Calculated properties

Task: estimate the HSE result for Mg6Se5S (C2/m).
Answer: calculated smallest direct band-gap energy E_g,dir 2.88 eV, theoretical density 3.98 g cm⁻³ and decomposition energy (negative if stable) 20 meV/atom

Task: estimate the r²SCAN result for C2HfNb2 (R-3m, no. 166).
Answer: ρ_0λ 20.8 10⁻¹⁶ Ω m², (ρλ)_min (best transport axis) 19.6 10⁻¹⁶ Ω m², resistivity scaling figure of merit ρ_0 × λ (worst axis) 23.7 10⁻¹⁶ Ω m² and spin polarization P of the electric current (P < 0 for minority spin) 0.00 %

Q: What does r²SCAN give for Sc32Mg16BO16 (R3m) (no spin)?
A: The theoretical density is 3.10 g cm⁻³, the cohesive energy (E_coh) is 4.76 eV/atom and the density of states at the Fermi level is 0.579 per eV per atom.

Task: estimate the r²SCAN result for Ga2HfMn6Sn4 (P6/mmm, no. 191).
Answer: volume 17.8 Å³/atom

Q: What does r²SCAN+rVV10, averaged at 300 K give for alpha-stannous tungstate?
A: The average effective mass of holes is 2.26 m₀.

Q: What does r²SCAN+rVV10 give for the (0001) I2PbSc2 surface (R-3m, no. 166)?
A: The surface formation energy is 0.12 J/m².

Q: What does r²SCAN give for SiV5 (Cmmm, no. 65)?
A: The formation energy from the elements is -0.28 eV/atom.

Measurements on OsSSb (P21/c) find a density of 10.35 g/cm³ (arsenopyrite type, 298 K, X-ray density).
Q: What does r²SCAN+rVV10 give for OsSSb (P21/c, no. 14)?
A: The theoretical density is 10.30 g cm⁻³, the decomposition energy (negative if stable) is -51 meV/atom and the cohesive energy (E_coh) is 5.17 eV/atom.

Task: estimate the r²SCAN result for the (101) surface of SmPdSn (Pnma).
Answer: work function φ 3.19 eV

Q: What does r²SCAN give for the (02-21) In2Te surface (P-3m1, no. 164)?
A: The work function φ is 3.79 eV.

Task: estimate the HSE result for calcium pyrovanadate (Ca2V2O7) (C2/m, no. 12) (remark: without LO-TO splitting).
Answer: ω_max(Γ) 959 cm-1

Task: estimate the HSE result for O9Ti3Y2 (Pmc21, no. 26).
Answer: calculated E_g 4.54 eV